Simulation summary

At the Boltzmann equation in r2SCAN, with Hg's mass set to 69.7 level, HgGa4Sb4Te (R3m, rhombohedral) (temperature: 300, grain: 20, mass of: Hg, mass: 69.7) shows a share of κ_lat due to interband phonon tunnelling at room temperature (r2SCAN, Boltzmann equation, mass substitution on one element) of 2.76 %, a four-phonon scattering fraction for heat-carrying modes at room temperature from the Boltzmann transport equation with r2SCAN and an altered atomic mass for one element of 26.3 %, a phonon MFP at 50% κ_L accumulation at room temperature from the r2SCAN BTE with the atomic mass of one element modified of 30.5 nm, a BTE-calculated LTC along the a axis at room temperature using r2SCAN with one element assigned a different mass of 5.62 W m⁻¹ K⁻¹, a r2SCAN lattice thermal conductivity κ_lat in the b direction at room temperature from the Boltzmann transport equation with one element's mass altered of 5.62 W m⁻¹ K⁻¹ and a κ_L along c at room temperature (r2SCAN BTE, mass of one atomic species changed) of 2.36 W m⁻¹ K⁻¹.

According to hybrid DFT (HSE06), Y4TeS5 (C2/m, monoclinic) has a theoretical E_g^dir of 1.11 eV.